First-principles data

According to TASK, an interstitial H atom close to the interface between SiO₂ and Si(001) (model no. 2) (Δz = 0.1 Å into Si from interface 1, 2 Si bonded in the +1 state, 1 Si in the -1 state) (remark: one site in one model; a metastable level in HSE06; includes a wider rearrangement of the stack; its rebonding leaves an atom further out short of a bond; its depth differs with its charge; the same calculation in HSE06 missed its lab check) has a transition level above valence band of Si (+1/0) of 0.55 eV.